Relaxed structures from a DFT study of V on Si's site near the interface of SiO2 on the polar faces of 4H-SiC

They can include metastable forms and reference structures, such as a clean host or a free molecule. Learned potentials proposed many of the starting structures, and made any amorphous part.

A periodic cell (C91H8O63Si119V, charge -4, net moment 1 μB), relaxed in r2SCAN:
282
Lattice="11.0972 0 0 -0.4268 11.089 0 -0.8096 0.6209 25.9901" pbc="T T T"
C 4.06 4.617 0.498
C 4.934 1.639 0.643
C 3.151 7.643 0.618
C 8.286 9.2 0.643
C 1.019 5.3 0.74
C 6.014 6.84 0.651
C 10.866 0.094 0.767
C 7.946 1.073 0.758
C 1.891 2.38 0.764
C 10.032 3.012 0.785
C 7.032 3.904 0.781
C 9.306 5.93 0.779
C 0.179 8.286 0.789
C 5.295 9.829 0.787
C 2.315 10.569 0.759
Si 3.625 2.9 1.234
Si 2.776 5.858 1.163
Si 5.736 5.151 1.294
V 7.916 7.295 1.295
Si 4.877 8.085 1.334
Si 1.877 8.821 1.33
Si 7.032 10.339 1.277
Si 1.453 0.663 1.38
Si 6.592 2.202 1.355
Si 0.611 3.581 1.384
Si 8.756 4.295 1.383
Si -0.23 6.58 1.43
Si 9.942 9.459 1.381
Si 4.03 11.047 1.361
Si 9.642 1.34 1.495
C 2.758 5.846 3.123
C 6.587 2.156 3.241
C 3.617 2.9 3.165
C 5.726 5.112 3.2
C 4.868 8.078 3.221
C 1.896 8.807 3.225
C 7.027 10.314 3.204
C 4.032 11.041 3.242
C 1.468 0.668 3.262
C 9.598 1.385 3.333
C 0.615 3.609 3.263
C 8.734 4.351 3.264
C -0.22 6.566 3.288
C 9.994 9.529 3.269
C 7.859 7.314 3.37
Si 3.18 1.18 3.85
Si 5.308 3.397 3.838
Si 2.336 4.13 3.817
Si 4.456 6.347 3.821
Si 1.489 7.067 3.843
Si 6.6 8.552 3.839
Si 6.173 0.429 3.863
Si 0.205 1.894 3.914
Si 8.299 2.633 3.889
Si 10.441 4.849 3.887
Si 7.439 5.612 3.866
Si 9.555 7.795 3.857
Si 3.602 9.304 3.857
Si 0.604 10.025 3.873
Si 8.722 10.746 3.902
C 5.31 3.379 5.748
C 2.339 4.124 5.737
C 4.457 6.341 5.736
C 1.493 7.072 5.748
C 6.166 0.423 5.761
C 3.183 1.171 5.757
C 0.198 1.897 5.797
C 8.297 2.629 5.777
C 10.438 4.848 5.777
C 7.44 5.575 5.774
C 9.601 7.809 5.781
C 6.579 8.576 5.761
C 3.602 9.305 5.758
C 0.623 10.029 5.774
C 8.723 10.755 5.79
Si 1.479 0.667 6.398
Si 9.576 1.395 6.396
Si 6.586 2.141 6.384
Si 3.61 2.892 6.382
Si 0.632 3.63 6.388
Si 8.725 4.358 6.386
Si 5.733 5.108 6.373
Si 2.761 5.846 6.379
Si -0.222 6.582 6.377
Si 7.87 7.326 6.353
Si 4.884 8.071 6.374
Si 1.906 8.796 6.384
Si 10.011 9.525 6.397
Si 7.01 10.28 6.401
Si 4.035 11.025 6.386
C 7.863 7.333 8.249
C 1.478 0.672 8.288
C 9.576 1.405 8.278
C 6.58 2.139 8.275
C 3.61 2.888 8.282
C 0.633 3.63 8.277
C 8.728 4.36 8.27
C 5.724 5.111 8.264
C 2.752 5.846 8.281
C -0.221 6.582 8.264
C 4.878 8.07 8.273
C 1.901 8.799 8.282
C 10.01 9.542 8.285
C 7.01 10.291 8.296
C 4.031 11.027 8.289
Si 7.87 0.927 8.927
Si 4.881 1.659 8.947
Si 1.908 2.401 8.921
Si 10.023 3.125 8.895
Si 7.001 3.868 8.876
Si 4.025 4.611 8.916
Si 1.045 5.352 8.919
Si 9.154 6.108 8.862
Si 6.16 6.839 8.89
Si 3.182 7.57 8.916
Si 0.191 8.304 8.91
Si 8.295 9.054 8.899
Si 5.305 9.79 8.921
Si 2.327 10.527 8.918
Si -0.664 11.268 8.909
C 6.991 3.867 10.739
C 9.146 6.116 10.725
C 7.874 0.937 10.835
C 1.91 2.408 10.819
C 10.025 3.126 10.771
C 4.017 4.615 10.813
C 1.041 5.351 10.826
C 6.154 6.844 10.785
C 3.182 7.576 10.825
C 0.187 8.295 10.803
C 8.292 9.066 10.788
C 5.303 9.796 10.828
C 2.323 10.53 10.81
C -0.665 11.276 10.794
C 4.885 1.659 10.876
Si 8.71 4.378 11.268
Si 1.468 0.682 11.416
Si 5.745 5.105 11.392
Si -0.272 6.558 11.437
Si 7.87 7.326 11.393
Si 1.887 8.805 11.423
Si 10.01 9.547 11.399
Si 7.018 10.294 11.438
Si 9.593 1.425 11.464
Si 6.612 2.181 11.492
Si 3.6 2.905 11.497
Si 0.613 3.62 11.463
Si 2.751 5.849 11.452
Si 4.893 8.07 11.461
Si 4.016 11.01 11.479
C 8.682 4.395 13.03
C 5.746 5.103 13.241
C 1.477 0.675 13.277
C -0.295 6.513 13.344
C 7.874 7.337 13.257
C 1.873 8.795 13.302
C 10.015 9.549 13.273
C 7.012 10.301 13.33
C 9.601 1.419 13.387
C 6.644 2.185 13.43
C 0.61 3.614 13.367
C 2.76 5.868 13.361
C 4.902 8.068 13.407
C 4.02 10.985 13.405
C 3.594 2.919 13.463
Si 9.578 7.802 13.845
Si 5.36 3.427 13.949
Si 7.508 5.557 13.891
Si 4.518 6.31 13.907
Si 1.4 7.072 13.906
Si 6.646 8.556 13.95
Si 0.612 10.044 13.882
Si 8.734 10.78 13.911
Si 6.17 0.446 13.964
Si 3.162 1.151 13.953
Si 0.21 1.891 13.986
Si 8.456 2.838 14.028
Si 2.256 4.187 14.016
Si 10.247 4.712 13.977
Si 3.549 9.226 14.025
C 9.352 3.825 15.348
H 1.271 7.158 15.356
O 9.514 7.955 15.485
O 0.678 10.193 15.541
O 6.039 0.404 15.59
O 2.97 1.016 15.597
O 5.492 3.636 15.596
O 4.728 6.183 15.553
O 6.958 8.6 15.598
O 8.731 10.533 15.559
O 0.436 1.64 15.657
O 2.029 4.46 15.656
O 3.325 8.959 15.661
Si 8.464 9.021 16.113
Si 1.536 0.537 16.202
H 9.674 3.615 16.357
Si 5.206 4.946 16.493
H 10.358 1.716 17.039
Si 6.192 0.75 17.134
Si 2.42 5.128 17.078
O 2.431 6.748 17.112
Si 3.069 8.242 17.098
O 7.413 1.783 17.329
O 3.907 4.594 17.422
O 4.853 1.474 17.716
O 6.272 5.315 17.656
O 8.719 8.974 17.692
O 4.528 8.171 17.789
O 1.223 11.5 17.814
O 9.999 1.533 17.923
O 6.037 10.422 17.894
O 2.087 9.097 18.074
O 1.512 4.584 18.311
Si 8.591 2.15 18.368
O 8.696 3.764 18.554
Si 5.55 9.068 18.639
O 8.929 6.493 18.703
Si 8.368 8.001 18.924
Si 1.464 10.326 18.924
Si 4.542 2.227 19.117
O 6.756 8.078 19.057
Si 5.862 5.051 19.234
O 2.98 2.603 19.276
O 5.478 3.49 19.404
Si 8.677 5.086 19.481
Si 1.876 3.716 19.64
O 0.048 10.017 19.632
H 4.811 5.935 19.727
O 8.165 1.429 19.757
O 4.808 9.538 19.984
O 7.201 5.247 20.133
O 4.966 1.157 20.243
O 0.51 3.022 20.171
O 2.48 10.686 20.158
O 9.025 8.606 20.258
O 9.784 4.891 20.639
Si 4.035 10.775 20.657
Si 10.081 9.694 20.81
O 2.436 4.652 20.866
Si 8.659 1.171 21.268
Si -0.529 3.622 21.281
O 9.254 10.996 21.3
O 9.513 2.487 21.696
O 1.071 6.704 21.727
O -0.236 9.009 22.045
O 7.322 0.959 22.168
Si 1.661 5.255 22.173
O 4.487 10.707 22.201
O 0.414 4.223 22.47
Si 0.206 7.629 22.75
Si 5.601 11.552 23.05
O 9.999 6.754 23.17
O 2.527 5.507 23.502
O 5.204 1.605 23.801
O 1.149 7.931 24.02
O 8.896 4.419 24.076
O 4.089 3.707 24.206
O 3.912 8.198 24.2
O 6.141 10.659 24.241
O 9.749 1.999 24.3
O 5.062 6.005 24.264
O 6.652 8.272 24.316
O 2.374 10.13 24.321
O 8.704 10.378 24.261
O -0.002 11.238 24.325
O 2.619 1.586 24.359
Si 9.621 5.852 24.467
Si 3.681 5.186 24.623
Si 4.067 2.218 24.761
Si 5.278 7.526 24.835
Si 2.442 8.576 24.77
Si 7.303 9.718 24.848
Si 1.492 11.326 24.918
Si 9.624 11.599 24.901
Si 8.813 3.101 25.059
O 7.438 2.15 25.328
O -0.066 5.678 25.285
O 8.541 6.713 25.298
H 0.993 3.017 25.66
H 6.258 4.513 25.677
H -0.653 8.859 25.684
H 4.462 10.459 25.684

A periodic cell (C91H8O63Si119V, charge -3), relaxed in r2SCAN:
282
Lattice="11.0972 0 0 -0.4268 11.089 0 -0.8096 0.6209 25.9901" pbc="T T T"
C 4.05 4.608 0.501
C 3.151 7.637 0.623
C 4.935 1.63 0.655
C 0.994 5.298 0.715
C 6.005 6.816 0.668
C 8.311 9.165 0.684
C 10.874 0.116 0.769
C 7.952 1.056 0.751
C 1.888 2.381 0.771
C 10.017 3.034 0.783
C 7.023 3.891 0.782
C 9.218 6.011 0.773
C 0.173 8.297 0.808
C 5.305 9.815 0.795
C 2.32 10.563 0.766
Si 3.622 2.892 1.241
Si 2.761 5.852 1.167
V 7.838 7.305 1.204
Si 5.725 5.123 1.317
Si 1.879 8.819 1.341
Si 7.039 10.328 1.299
Si 1.464 0.666 1.388
Si 6.597 2.188 1.358
Si 0.601 3.583 1.381
Si 8.736 4.345 1.374
Si -0.253 6.579 1.413
Si 4.873 8.078 1.354
Si 9.976 9.507 1.4
Si 4.037 11.039 1.371
Si 9.636 1.359 1.496
C 2.757 5.845 3.124
C 6.593 2.155 3.246
C 3.621 2.899 3.17
C 5.728 5.111 3.211
C 4.874 8.075 3.233
C 1.903 8.807 3.235
C 7.032 10.32 3.212
C 1.471 0.669 3.269
C 9.603 1.387 3.334
C 0.619 3.611 3.262
C 8.741 4.355 3.256
C -0.22 6.57 3.277
C 7.873 7.337 3.308
C 10.002 9.525 3.278
C 4.036 11.037 3.251
Si 5.313 3.395 3.848
Si 2.341 4.13 3.817
Si 7.458 5.631 3.831
Si 4.458 6.344 3.828
Si 1.49 7.068 3.841
Si 6.613 8.555 3.834
Si 6.177 0.43 3.87
Si 3.186 1.18 3.858
Si 0.208 1.898 3.918
Si 8.304 2.64 3.887
Si 10.44 4.851 3.883
Si 9.554 7.791 3.877
Si 3.609 9.302 3.87
Si 0.614 10.025 3.884
Si 8.724 10.748 3.905
C 2.344 4.126 5.737
C 4.46 6.343 5.741
C 1.497 7.072 5.748
C 6.169 0.42 5.766
C 3.185 1.173 5.768
C 0.201 1.898 5.8
C 8.299 2.628 5.776
C 5.314 3.378 5.755
C 10.443 4.851 5.773
C 7.444 5.582 5.757
C 9.6 7.809 5.786
C 6.582 8.575 5.762
C 3.608 9.304 5.769
C 0.626 10.03 5.784
C 8.725 10.753 5.793
Si 1.482 0.669 6.406
Si 9.577 1.394 6.391
Si 6.589 2.138 6.384
Si 3.615 2.894 6.388
Si 0.638 3.633 6.382
Si 8.724 4.363 6.371
Si 5.74 5.112 6.366
Si 2.767 5.846 6.381
Si -0.216 6.581 6.375
Si 7.866 7.325 6.353
Si 4.891 8.069 6.38
Si 1.91 8.796 6.389
Si 10.012 9.526 6.403
Si 7.012 10.275 6.403
Si 4.039 11.025 6.393
C 7.863 7.333 8.249
C 1.48 0.673 8.302
C 9.578 1.397 8.272
C 6.583 2.131 8.275
C 3.612 2.89 8.294
C 0.642 3.631 8.27
C 8.732 4.36 8.26
C 5.727 5.113 8.261
C 2.758 5.844 8.289
C -0.211 6.583 8.262
C 4.883 8.066 8.285
C 1.907 8.798 8.287
C 10.01 9.54 8.295
C 7.014 10.286 8.304
C 4.035 11.022 8.296
Si 9.16 6.113 8.84
Si 7.875 0.923 8.93
Si 4.881 1.654 8.946
Si 1.91 2.404 8.931
Si 10.035 3.115 8.867
Si 6.997 3.863 8.855
Si 4.034 4.613 8.925
Si 1.052 5.349 8.921
Si 6.166 6.834 8.899
Si 3.186 7.568 8.925
Si 0.198 8.305 8.909
Si 8.295 9.047 8.91
Si 5.309 9.786 8.93
Si 2.331 10.525 8.923
Si -0.664 11.268 8.917
C 10.046 3.103 10.733
C 6.988 3.854 10.713
C 9.158 6.117 10.697
C 7.878 0.93 10.847
C 1.908 2.413 10.838
C 4.033 4.614 10.834
C 1.047 5.346 10.838
C 6.166 6.833 10.804
C 3.188 7.571 10.838
C 0.194 8.299 10.801
C 8.292 9.051 10.808
C 5.307 9.788 10.842
C 2.324 10.526 10.817
C -0.669 11.275 10.81
C 4.88 1.65 10.873
Si 8.73 4.359 11.144
Si 1.47 0.68 11.42
Si 5.771 5.09 11.411
Si -0.268 6.568 11.415
Si 7.888 7.302 11.408
Si 1.892 8.802 11.429
Si 10.012 9.542 11.407
Si 7.022 10.283 11.449
Si 9.595 1.435 11.471
Si 6.6 2.175 11.469
Si 3.605 2.902 11.505
Si 0.598 3.618 11.474
Si 2.76 5.844 11.464
Si 4.9 8.061 11.473
Si 4.017 11.003 11.484
C 8.738 4.34 12.876
C 1.481 0.673 13.284
C 5.813 5.08 13.294
C -0.287 6.537 13.316
C 7.902 7.275 13.305
C 1.877 8.792 13.313
C 10.016 9.565 13.284
C 7.023 10.28 13.346
C 9.589 1.455 13.445
C 6.616 2.176 13.405
C 0.566 3.624 13.428
C 2.78 5.857 13.378
C 4.918 8.053 13.426
C 4.022 10.978 13.415
C 3.581 2.918 13.475
Si 7.63 5.447 13.847
Si 9.596 7.818 13.847
Si 8.355 2.869 13.935
Si 10.206 4.799 13.904
Si 4.551 6.296 13.934
Si 1.414 7.067 13.912
Si 0.617 10.044 13.895
Si 8.732 10.786 13.944
Si 6.173 0.427 13.971
Si 3.164 1.147 13.966
Si 0.226 1.874 13.99
Si 5.344 3.411 13.962
Si 2.248 4.189 14.049
Si 6.663 8.524 13.976
Si 3.557 9.215 14.038
C 8.726 4.41 15.199
H 1.258 7.138 15.361
O 9.542 7.952 15.492
O 6.054 0.41 15.595
O 2.964 1.025 15.607
O 5.49 3.615 15.613
O 4.763 6.162 15.579
O 6.985 8.57 15.621
O 0.675 10.206 15.552
O 8.737 10.524 15.585
O 0.429 1.658 15.669
O 2.032 4.454 15.683
O 3.328 8.947 15.669
Si 8.489 9.009 16.134
Si 1.534 0.546 16.221
H 8.707 4.454 16.285
Si 5.185 4.911 16.526
Si 6.216 0.739 17.145
H 10.389 1.727 17.058
Si 2.41 5.125 17.108
O 2.436 6.743 17.122
Si 3.077 8.238 17.113
O 7.436 1.776 17.331
O 3.893 4.582 17.453
O 4.877 1.453 17.733
O 6.281 5.275 17.661
O 8.749 8.956 17.71
O 4.539 8.164 17.794
O 1.227 11.502 17.828
O 10.016 1.528 17.931
O 6.068 10.405 17.889
O 2.094 9.098 18.079
O 1.502 4.573 18.332
Si 8.609 2.14 18.38
O 8.719 3.762 18.524
Si 5.568 9.058 18.643
O 8.941 6.475 18.702
Si 8.385 7.984 18.94
Si 1.473 10.323 18.937
Si 4.553 2.205 19.133
O 6.773 8.062 19.057
O 2.988 2.578 19.262
Si 5.88 5.029 19.251
O 5.484 3.473 19.416
Si 8.7 5.067 19.485
Si 1.887 3.687 19.647
O 0.053 10.014 19.635
H 4.838 5.928 19.735
O 8.179 1.431 19.77
O 4.828 9.535 19.984
O 7.225 5.217 20.138
O 0.528 2.985 20.182
O 2.492 10.671 20.17
O 4.971 1.147 20.268
O 9.043 8.581 20.274
O 9.809 4.861 20.631
Si 4.047 10.759 20.673
Si -1.001 9.679 20.818
O 2.466 4.615 20.868
Si 8.672 1.156 21.283
Si -0.507 3.597 21.289
O 9.258 10.974 21.31
O 9.532 2.468 21.712
O 1.142 6.7 21.705
O -0.202 8.995 22.043
O 7.336 0.938 22.184
Si 1.691 5.237 22.164
O 4.508 10.677 22.214
O 0.436 4.215 22.466
Si 0.254 7.608 22.725
O 10.07 6.693 23.11
Si 5.619 11.521 23.069
O 2.543 5.479 23.502
O 5.216 1.561 23.831
O 1.171 7.911 24.017
O 8.897 4.42 24.071
O 4.124 3.688 24.218
O 3.925 8.195 24.218
O 9.761 2.006 24.306
O 5.062 5.99 24.268
O 2.38 10.123 24.328
O 8.721 10.374 24.296
O 6.167 10.617 24.254
O 0.008 11.239 24.33
O 2.627 1.583 24.368
Si 9.673 5.837 24.432
O 6.673 8.233 24.378
Si 3.686 5.16 24.627
Si 4.08 2.2 24.773
Si 5.277 7.502 24.84
Si 2.448 8.57 24.775
Si 7.332 9.689 24.869
Si 1.501 11.322 24.923
Si 9.638 11.611 24.904
Si 8.814 3.108 25.057
O 8.682 6.788 25.248
O 7.448 2.139 25.324
O -0.019 5.618 25.265
H 0.995 3.013 25.666
H 6.241 4.5 25.678
H -0.668 8.876 25.704
H 4.472 10.445 25.692

A periodic cell (C91H8O63Si119V, charge -3), relaxed in r2SCAN:
282
Lattice="11.0972 0 0 -0.4268 11.089 0 -0.8096 0.6209 25.9901" pbc="T T T"
C 4.044 4.567 0.513
C 9.33 5.974 0.612
C 3.135 7.663 0.624
C 8.355 9.131 0.587
C 7.976 1.112 0.724
C 4.97 1.633 0.706
C 0.959 5.389 0.748
C 10.879 0.205 0.777
C 1.891 2.417 0.78
C 7.03 3.935 0.834
C 5.924 6.795 0.778
C 0.196 8.359 0.834
C 5.325 9.811 0.771
C 2.335 10.605 0.763
C 10.018 3.11 0.858
V 7.914 7.196 0.987
Si 2.746 5.872 1.147
Si 7.097 10.328 1.176
Si 3.63 2.884 1.253
Si 1.888 8.86 1.343
Si 9.973 9.561 1.349
Si 1.466 0.705 1.387
Si 6.624 2.21 1.389
Si 0.606 3.648 1.373
Si 8.761 4.401 1.39
Si 5.695 5.118 1.364
Si -0.26 6.646 1.436
Si 4.836 8.094 1.365
Si 4.061 11.043 1.373
Si 9.649 1.419 1.488
C 2.756 5.863 3.127
C 3.625 2.905 3.189
C 5.712 5.111 3.25
C 7.875 7.339 3.208
C 4.865 8.101 3.248
C 1.91 8.835 3.244
C 7.047 10.331 3.155
C 1.478 0.695 3.276
C 9.602 1.421 3.339
C 6.604 2.173 3.273
C 0.628 3.648 3.271
C 8.735 4.393 3.281
C -0.24 6.614 3.301
C 10.002 9.565 3.253
C 4.044 11.046 3.258
Si 6.192 0.434 3.846
Si 2.346 4.148 3.818
Si 7.439 5.654 3.818
Si 4.45 6.362 3.827
Si 1.486 7.094 3.832
Si 9.537 7.839 3.842
Si 6.625 8.569 3.781
Si 3.192 1.191 3.861
Si 0.212 1.927 3.91
Si 8.31 2.67 3.89
Si 5.313 3.398 3.867
Si 10.44 4.884 3.886
Si 3.609 9.324 3.878
Si 0.611 10.048 3.87
Si 8.725 10.775 3.875
C 2.349 4.14 5.746
C 4.456 6.357 5.745
C 1.497 7.088 5.749
C 6.593 8.58 5.729
C 6.177 0.425 5.758
C 3.189 1.184 5.775
C 0.205 1.915 5.8
C 8.302 2.648 5.784
C 5.315 3.387 5.772
C 10.446 4.868 5.781
C 7.445 5.605 5.755
C 9.589 7.828 5.77
C 3.608 9.319 5.779
C 0.623 10.046 5.781
C 8.725 10.772 5.778
Si 7.868 7.341 6.342
Si 1.482 0.682 6.397
Si 9.58 1.408 6.378
Si 6.593 2.146 6.377
Si 3.615 2.905 6.39
Si 0.64 3.647 6.377
Si 8.726 4.381 6.366
Si 5.74 5.126 6.358
Si 2.765 5.861 6.378
Si -0.22 6.602 6.358
Si 4.896 8.082 6.362
Si 1.908 8.811 6.383
Si 10.008 9.542 6.386
Si 7.02 10.282 6.381
Si 4.044 11.037 6.388
C 7.863 7.342 8.243
C 1.48 0.681 8.301
C 9.579 1.402 8.266
C 6.584 2.135 8.273
C 3.613 2.895 8.3
C 0.644 3.639 8.269
C 8.732 4.368 8.262
C 5.728 5.121 8.258
C 2.759 5.853 8.29
C -0.213 6.594 8.255
C 4.888 8.075 8.276
C 1.906 8.807 8.287
C 10.011 9.548 8.288
C 7.016 10.289 8.293
C 4.037 11.031 8.297
Si 6.995 3.868 8.843
Si 9.161 6.123 8.828
Si 7.876 0.925 8.917
Si 4.884 1.66 8.942
Si 1.909 2.411 8.927
Si 10.037 3.118 8.855
Si 4.034 4.619 8.92
Si 1.051 5.358 8.911
Si 6.167 6.841 8.888
Si 3.19 7.576 8.915
Si 0.196 8.312 8.9
Si 8.297 9.053 8.899
Si 5.312 9.793 8.922
Si 2.332 10.532 8.915
Si -0.665 11.274 8.908
C 10.048 3.099 10.726
C 6.984 3.852 10.704
C 9.159 6.121 10.688
C 7.878 0.927 10.839
C 1.906 2.413 10.841
C 4.035 4.614 10.837
C 1.049 5.347 10.832
C 6.164 6.834 10.797
C 3.19 7.572 10.832
C 0.192 8.3 10.799
C 8.294 9.049 10.804
C 5.308 9.788 10.837
C 2.325 10.528 10.812
C -0.669 11.277 10.809
C 4.879 1.653 10.878
Si 8.731 4.358 11.118
Si 1.47 0.678 11.415
Si 5.77 5.094 11.4
Si -0.262 6.566 11.402
Si 7.883 7.302 11.394
Si 1.894 8.803 11.423
Si 10.011 9.544 11.401
Si 7.022 10.281 11.444
Si 9.589 1.429 11.462
Si 6.603 2.168 11.46
Si 3.601 2.902 11.505
Si 0.6 3.622 11.464
Si 2.761 5.846 11.461
Si 4.899 8.062 11.467
Si 4.018 11.001 11.482
C 8.736 4.334 12.848
C 1.475 0.671 13.278
C 5.812 5.076 13.286
C -0.288 6.531 13.309
C 7.899 7.268 13.294
C 1.876 8.792 13.306
C 10.012 9.556 13.278
C 7.021 10.272 13.338
C 6.616 2.17 13.402
C 0.561 3.621 13.422
C 2.779 5.855 13.375
C 4.915 8.049 13.419
C 4.015 10.974 13.411
C 9.582 1.447 13.451
C 3.578 2.915 13.478
Si 7.632 5.437 13.819
Si 8.353 2.871 13.909
Si 10.196 4.792 13.874
Si 4.55 6.293 13.934
Si 1.415 7.068 13.907
Si 9.594 7.811 13.851
Si 0.613 10.04 13.891
Si 8.726 10.77 13.949
Si 6.167 0.415 13.967
Si 3.159 1.14 13.973
Si 0.224 1.868 13.998
Si 5.343 3.407 13.97
Si 2.242 4.188 14.05
Si 6.659 8.519 13.969
Si 3.554 9.209 14.043
C 8.719 4.405 15.174
H 1.252 7.142 15.353
O 9.537 7.932 15.487
O 0.662 10.198 15.542
O 6.054 0.373 15.583
O 2.952 1.008 15.609
O 5.502 3.614 15.608
O 4.777 6.156 15.57
O 6.979 8.545 15.608
O 8.728 10.496 15.585
O 0.432 1.651 15.666
O 1.99 4.458 15.672
O 3.325 8.925 15.667
Si 8.478 8.981 16.145
Si 1.524 0.527 16.235
H 8.698 4.446 16.261
Si 5.174 4.903 16.532
Si 6.21 0.688 17.142
H 10.383 1.735 17.051
Si 2.384 5.106 17.112
O 2.422 6.723 17.104
Si 3.066 8.218 17.12
O 7.437 1.718 17.309
O 3.869 4.556 17.42
O 4.868 1.407 17.706
O 6.26 5.265 17.667
O 8.733 8.893 17.712
O 4.522 8.135 17.805
O 1.202 11.463 17.834
O 10.007 1.477 17.905
O 6.059 10.35 17.873
O 2.072 9.073 18.067
O 1.484 4.547 18.331
Si 8.599 2.069 18.38
O 8.68 3.693 18.512
O 8.91 6.392 18.682
Si 5.559 9.021 18.662
Si 8.373 7.906 18.943
Si 1.446 10.282 18.953
Si 4.527 2.159 19.106
O 6.759 8.014 19.058
O 2.96 2.53 19.195
Si 5.862 4.987 19.259
O 5.455 3.433 19.375
Si 8.681 4.99 19.489
Si 1.855 3.619 19.634
O 0.033 9.951 19.643
O 8.18 1.325 19.748
H 4.816 5.88 19.745
O 4.828 9.515 19.996
O 0.488 2.902 20.121
O 7.206 5.156 20.142
O 4.943 1.111 20.243
O 2.477 10.63 20.169
O 9.056 8.468 20.269
O 9.786 4.754 20.624
Si 4.028 10.734 20.689
Si 10.097 9.564 20.845
O 2.441 4.494 20.879
Si 8.648 1.039 21.278
Si -0.533 3.479 21.271
O 9.218 10.845 21.301
O 9.522 2.34 21.696
O 1.122 6.534 21.767
O -0.174 8.86 22.028
O 7.289 0.905 22.145
Si 1.646 5.066 22.202
O 4.453 10.676 22.23
O 0.413 4.026 22.457
Si 0.198 7.454 22.771
Si 5.733 11.255 23.094
O 10.049 6.53 23.158
O 2.511 5.15 23.554
O 6.469 10.041 23.799
O 1.218 7.794 23.988
O 5.419 1.159 24.15
O 4.416 3.579 24.266
O 4.932 5.991 24.286
O 3.911 8.28 24.258
O 2.187 10.104 24.289
O 8.747 10.723 24.303
O 0.032 11.648 24.326
O 2.815 1.563 24.362
O 9.743 2.369 24.373
O 8.545 4.881 24.381
O 8.925 8.175 24.448
Si 3.709 4.987 24.642
Si 9.308 6.467 24.697
Si 7.742 9.373 24.712
Si 4.277 2.085 24.831
O 6.649 7.947 24.82
Si 2.392 8.574 24.758
Si 10.052 0.832 24.891
Si 1.502 11.41 24.906
Si 5.136 7.456 24.955
Si 8.729 3.426 25.106
O 7.425 2.329 25.347
O -0.24 6.03 25.347
H 1.008 3.045 25.673
H 6.237 4.551 25.731
H -0.65 8.925 25.729
H 4.446 10.403 25.668
